dibarium germanate in Ama2, no. 40 by DFT-PBEsol => CBM effective mass 0.40 m_e
elemental nitrogen in C2/m, no. 12 by HSE06+D3 => CBM effective mass 2.14 m_e
TaCu3 in P-6m2 by EAM (force field) => frequency of the lowest Γ-point optical mode (negative values denote imaginary frequencies) 50.01 cm-1
In2CoNiSn2 in R3m, no. 160 by DFT-r2SCAN => DOS near EF (about ±0.2 eV) 0.546 states/eV per atom
Pb2ZrO4 in I4/mmm, at 12 GPa by DFT-HSE06 => a-axis lattice constant 4.034 angstrom, lattice parameter c 12.50 angstrom, theoretical density 9.297 g/cm3, average nearest-neighbour interatomic distance 2.111 angstrom, average distance from the Zr site to its 6 nearest neighbors 2.042 angstrom
lutetium orthoniobate in I41/amd, no. 141 by DFT-PBEsol => imaginary part of the refractive index at 193 nm 1.351
TaRu7 in Fm-3m, no. 225 by mBEEF => DOS near EF (about ±0.2 eV) 0.863 states/eV per atom
MgCdZn4S6 in P3m1, no. 156 by DFT-PBEsol => Debye temperature from elastic wave velocities 312.1 K
BaCaMnO4 in I4mm, no. 107 by r2SCAN+rVV10 => highest spin magnetic moment among all atomic sites 2.543 Bohr magnetons
MnPtCoGe in F-43m by DFT-r2SCAN (remark: doubtful: the cell is unstable against strain in DFT) => isotropic shear modulus μ (Hill approximation) 59.96 GPa, Hill-averaged Young's modulus 161.6 GPa, stiffness matrix element C11 226.5 GPa, stiffness matrix element C12 152.2 GPa, stiffness matrix element C44 82.60 GPa, polycrystalline Poisson's ratio ν (Hill average) 0.348
MoRh in Pmma by SOGGA => enthalpy of formation -0.21 eV per atom
TiWCo9Cu in R3m by EAM (force field) => frequency of the lowest Γ-point optical mode (negative values denote imaginary frequencies) 67.07 cm-1